crystal  symmetry  functional  result
NaCo(CO3)(SO4)  P1  r2SCAN+U  effective mass of conduction electrons along a direction inclined 13° to the reciprocal lattice vector a* 30 mₑ
C14H17BrCl2N2S  P-1  r2SCAN+rVV10  electron mass 9° off the [1−10] direction 3.1 mₑ; effective mass of conduction electrons along a direction inclined 25° to the reciprocal lattice vector a* 6.4 mₑ; effective mass m_n* for electrons 13° away from the c axis 19 mₑ
NpPb2NaO6  P21/c  r2SCAN  effective mass of conduction electrons along a direction inclined 24° to the reciprocal lattice vector a* 20 mₑ; effective electron mass in the b direction 42 mₑ
C9H14O6  P21  r2SCAN+rVV10  effective electron mass in the b direction 11 mₑ
SrAu2Br8  I422  r2SCAN+rVV10  m_e* (∥ ab) 0.77 mₑ; electron effective mass along the c axis 0.36 mₑ
ordered Cs1.5Na0.5AuAs  Pm  r2SCAN+rVV10  effective electron mass in the b direction 0.30 mₑ; electron mass 8° off the [10−1] direction 0.60 mₑ; electron mass 7° off the [101] direction 0.88 mₑ
K5AsS4Cl2  Amm2  r2SCAN+rVV10  effective electron mass in the b direction 0.90 mₑ; electron effective mass along the c axis 2.0 mₑ; m_e* along a 8.6 mₑ
Ag3ClF2  Pmmn  r2SCAN  m_e* along a 0.33 mₑ; effective electron mass in the b direction 0.39 mₑ; electron effective mass along the c axis 0.40 mₑ